Computed values

PBE predicts that the (11-20) surface plane of h-WO3 (P6/mmm) (12.3 Å film) has an E_vac − E_CBM of 6.3 eV. Experiment gives WO3 (P21/c) an electron affinity of 6.4 eV.
PBE predicts that the (11-20) surface of CaHfO2F2 (R3m) (5.5 Å film) has an E_vac − E_CBM of 2.4 eV.